[r²SCAN+rVV10] La3IrBiO (space group P21/m): elastic stiffness C46 = 2.8 GPa
[r2SCAN] Au1 Bi2 O6 Pd1 (space group P21/c): energy above the hull (EAH) = 114 meV/atom, cohesive energy = 3.67 eV per atom, ρ = 9.47 g/cm³, spin-orbit-corrected formation energy per atom = -0.674 eV per atom
[r2SCAN] Ag2 Sb1 Te1 (space group Amm2): volume = 24.0 Å3/atom
[r²SCAN+U] O6 Si2 V1 Zn1 (space group C2/c): density of states effective mass for electrons = 0.50 m0, effective conduction band density of states (300 K) = 8.8e+18 cm⁻³, energy separation to the next conduction band of the same spin = 2.11 eV, mh* = 28 m0, hole density-of-states effective mass = 17 m0, Nv at 300 K = 1.7e+21 cm⁻³
[r²SCAN+rVV10] Br6 Cs2 In1 Sc1 (space group R-3): elastic stiffness C11 = 26.8 GPa, elastic stiffness C12 = 20.9 GPa, elastic stiffness C13 = 16.0 GPa, elastic stiffness C33 = 18.2 GPa, elastic stiffness C44 = 6.4 GPa, elastic stiffness C14 = -1.8 GPa
[r²SCAN+U] Cl5 Na1 Np1 Rb1 (space group C2/c): magnetization = 0.17 T
[r2SCAN] Hf2 Mn1 Pt1 (space group P4/mmm): unsigned quadrupole coupling constant (QCC) of Mn = 14.8 MHz, highest pure quadrupole resonance frequency of manganese = 4.44 MHz
[r2SCAN] Pd3 Se6 Te2 (space group R-3): DOS(EF) = 0.58 per eV per atom